Simulation summary

With r²SCAN+rVV10, we obtain for a full inhibitor layer of (3-aminopropyl)triethoxysilane (bound by APTES + H* → SiC7H18NO2* + C2H6O) on amorphous Al<sub>2</sub>O<sub>3</sub> with 7.2 OH/nm² (grafting density 0.9 molecules/nm², 1.11 nm² simulation cell) (remark: one more molecule would fit; one patch of a glass that a learned potential made; the slab has a lower form) an absolute energy of the slab's highest occupied level (vs. vacuum) of -6.21 eV and a LUMO energy of the slab relative to the vacuum level of -1.54 eV.
Calculations on an inhibitor layer of (dimethylamino)trimethylsilane (bound by SiMe3(NMe2) + H* → SiC3H9* + C2H7N) on Si<sub>0.5</sub>Ge<sub>0.5</sub>(100) with Si-OH and Ge-H on every dimer, zigzagging between the two sides of the row (grafting density 0.8 molecules/nm², 1.22 nm² simulation cell) with r²SCAN+rVV10 yield an absolute energy of the slab's highest occupied level (vs. vacuum) of -4.65 eV and a LUMO energy of the slab relative to the vacuum level of -3.16 eV.